Compound & Space group & System & Functional & Remark & Magnetic moment per atom [μB/atom] \\
\hline
CePt & Cmcm & - & DFT (r2SCAN) & - & 0.41 \\
(110) TaNb$_{2}$Mn$_{3}$ surface & P4/mmm & 6.4 Å slab & DFT (r2SCAN) & - & 0.71 \\
(11$\bar{2}$0) Eu$_{2}$PBr surface & R$\bar{3}$m & 8.4 Å slab & DFT (r2SCAN) & - & 3.50 \\
Fe$_{2}$Co$_{2}$Ni & R3m & - & HSE12s & - & 2.32 \\
CsRb3Gd4Se8 & R-3m & - & HISS & - & 1.75 \\
Sr2CeIrO6 & P21/c & (010) surface, 5.8 Å film & DFT (PBEsol) & - & 0.10 \\
(101) Hf$_{3}$RhCo$_{2}$ surface & P4/mmm & 11.9 Å slab & DFT (r2SCAN) & - & 0.35 \\
PbMnBr4 & P2/m & - & rVV10 & - & 0.83 \\
Mn4Si3Ge & R3 & - & DFT (PBEsol) & - & 0.48 \\
(11$\bar{2}$0) RhCo$_{5}$Ni surface & R3m & 6.3 Å slab & DFT (PBEsol) & - & 1.44 \\
paramontroseite vanadium dioxide & - & - & WC & - & 0.33 \\
MnPd$_{4}$Cu$_{4}$ & I4/mmm & - & hybrid DFT (HSE06) & - & 0.51 \\
Fe3Ga2 & R-3m & - & OFR2 & - & 1.28 \\
MnAl$_{4}$ & - & (110)-oriented slab, ≈9-Å-thick layer, film plane {210} in the underlying cubic frame, outermost Al exchanged for Ga & DFT (PBEsol) & - & 0.37 \\
(11$\bar{2}$0) NaGdSe$_{2}$ surface & R$\bar{3}$m & 4.1 Å slab & PBEsol+D3(BJ)+U+SOC & - & 1.74 \\
FeCoNi4 & Pmm2 & - & DFT (PBEsol) & - & 1.14 \\
Nb$_{8}$Mn$_{5}$Fe$_{3}$ & Pm$\bar{3}$m & - & mBEEF & - & 0.23 \\
(110) Fe$_{6}$Co surface & I4/mmm & 5.9 Å slab & DFT (r2SCAN) & - & 2.67 \\
ZrCoPt2 & I4/mmm & (100) surface, 5.8 Å film & AM05 & - & 0.35 \\
(111) Mn$_{3}$Ir surface & Pm$\bar{3}$m & 8.2 Å slab & hybrid DFT (HSE06) & doubtful: the run may have ended in a false, metastable or unconverged electronic or spin state & 1.52 \\
Na$_{2}$MgCoF$_{6}$ & R3 & - & rVV10+U & - & 0.30 \\
HfTaV$_{2}$S$_{8}$ & P2/m & isolated sheet, 2-layer & r2SCAN+D3(BJ) & - & 0.24 \\
(010) Ni$_{7}$Zn$_{3}$ surface & C2/m & 7.2 Å slab & DFT (r2SCAN) & - & 0.30 \\
(10$\bar{1}$0) MnCoGe surface & P6$_{3}$/mmc & 3.5 Å slab & HISS & - & 1.97 \\